Calculated properties

Within r2SCAN + Landauer transport, Al at the Σ13 (510)[001] symmetric tilt grain boundary in fcc Cu (substituting for Cu, 3.07 solute atoms per nm²) (remark: this method missed its lab check on pure metals' clean boundaries; may not be converged) is found to have an impurity-induced excess boundary resistance (resistance × area) of 0.047 fΩ m², an area-normalized resistance of 0.160 fΩ m², an electron reflection coefficient R (mean) of 15.3 % and an area-normalized Landauer conductance of 0.9573 ×10¹⁵ S/m².